{"compound": "Ba2SmTaO6", "space_group": "C2/m", "method": "DFT (r2SCAN)", "volume [Å^3/atom]": 15.6}